DFT results

r2SCAN run on Ag diffusion along the Σ17 (410)[001] symmetric tilt grain boundary in fcc Cu (remark: this method missed its lab check) finished: migration barrier of the Ag_Cu–V_Cu complex in the [001] direction = 1.18 eV, migration barrier of the Ag_Cu–V_Cu complex in the [1-40] direction = 1.65 eV
r2SCAN+rVV10 run on one N atom on free-standing graphene with a six-atom hole (one ring), where it lands finished: max. antiparallel local moment (PAW sphere, absolute value) = 0.58 μB, largest absolute atomic moment inside the PAW augmentation sphere = 0.58 μB
r2SCAN run on rutile TiO2 (P42/mnm), Hg on Ti's site, net spin 0 μB at charge +2 and 1 μB at charge +1 (remark: one charge is never the lowest (negative U); depends on the cell's size; such values missed their lab check) finished: emission FWHM at 0 K for electron capture in charge state +2 = 0.55 eV
HSE06+rVV10 on r2SCAN+rVV10 geometries run on lone Au adatom on a suspended 1H-MoS2 sheet, one layer thick, strained 6% in biaxial tension, with two nearest S vacancies on opposite surfaces (remark: the same calculation in r2SCAN+rVV10 missed its lab check) finished: depth of the deepest binding site below the free-atom energy (positive if bound) = 4.70 eV, transition-state energy for penetration relative to the free atom = -4.74 eV, ΔE_min (ref. adatom on pristine sheet) = -3.60 eV, ΔETS for passing through the sheet (ref. adatom on pristine sheet) = -3.64 eV